| Formula | Case | Method | Remark | Result |
|---|---|---|---|---|
| Si$_{3}$Ge (space group P-4m2) in which C replaces 2.08% of the Si atoms (7.5×10²⁰ cm⁻³) | ordered alloy, periodic array of neutral dopants, site beside 4 Si, at the undoped r2SCAN lattice, site symmetry -42m, no spin-orbit coupling | HSE06 on r2SCAN geometries | not checked against measurements; another form is close in energy, and other methods may prefer it | number of free carriers per dopant atom in the host bands 0.00; calculated gap between occupied and unoccupied bands of the doped supercell at the sampled k-points 0.891 eV |
| nitrogen-doped SiGe (F-43m) with a dopant concentration of 8.7×10²⁰ atoms/cm³ (3.7% of the silicon replaced) | long-range-ordered alloy, regularly spaced neutral dopants, constrained to the pristine r2SCAN cell, no SO coupling | TASK on r2SCAN geometries | not checked against measurements; one dopant per cell can't show mixed charge states | number of free carriers per dopant atom in the host bands 0.00 |
| SnO2 (P42/mnm) with Si on 3.12% of the Sn sites (8.6×10²⁰ cm⁻³) | periodic array of neutral dopants, at the undoped r2SCAN lattice, no spin-orbit coupling | LAK on r2SCAN geometries | not checked against measurements | number of free carriers per dopant atom in the host bands 0.00 |
| rhombohedral (R3m) InGaZnO$_{4}$ in which 6.25% of the Zn is replaced by Ca ([Ca] = 7.7×10²⁰ cm⁻³) | Ga and Zn ordered into separate layers, periodic impurities in the neutral charge state, lattice vectors from r2SCAN before doping, SOC off | TASK on r2SCAN geometries | not checked against measurements | number of free carriers per dopant atom in the host bands 0.00 |
| InGaZnO$_{4}$:Be (R3m, 11.1% substitution on the Zn site, [Be] = 1.4×10²¹ cm⁻³) | Ga and Zn ordered into separate layers, periodic impurities in the neutral charge state, lattice vectors from r2SCAN before doping, SOC off | r2SCAN | not checked against measurements | number of free carriers per dopant atom in the host bands 0.00 |
| 3C-SiC (space group F-43m) doped with 1.8×10²¹ cm⁻³ Sn occupying 3.7% of the C sites | neutral dopants arranged periodically, fixed undoped r2SCAN cell, without spin-orbit interaction | TASK on r2SCAN geometries | not checked against measurements | number of free carriers per dopant atom in the host bands 0.00 |
| InGaZnO4 (R3m) with Sb on 25% of the Ga sites (3.1×10²¹ cm⁻³) | crystal with Ga and Zn in separate layers, periodic array of neutral dopants, at the undoped r2SCAN lattice, no spin-orbit coupling | r2SCAN | not checked against measurements; one dopant per cell can't show mixed charge states | number of free carriers per dopant atom in the host bands 0.00 |
| In2O3 (Ia-3) with Lu on 6.25% of the In sites (1.9×10²¹ cm⁻³) | periodic array of neutral dopants, site beside 6 O, at the undoped r2SCAN lattice, site symmetry 2, no spin-orbit coupling | TASK on r2SCAN geometries | not checked against measurements; another form is close in energy, and other methods may prefer it | number of free carriers per dopant atom in the host bands 0.00 |